Simulation summary

Q: What does HSE give for CuYCaAs2 (space group P6_3mc, no. 186)?
A: The calculated least direct gap is 1.45 eV and the calculated band gap with spin-orbit coupling is 0.19 eV.

Task: estimate the HSE result for CdTeO4 (space group Pbcn).
Answer: calculated least direct gap 2.91 eV and calculated band gap with spin-orbit coupling 2.75 eV

Task: estimate the HSE result for AlIn2P3 (space group I-4m2, no. 119).
Answer: calculated least direct gap 2.10 eV and calculated band gap with spin-orbit coupling 2.06 eV

Task: estimate the HSE result for NaCa2CoN3 (space group Cmcm).
Answer: calculated least direct gap 1.49 eV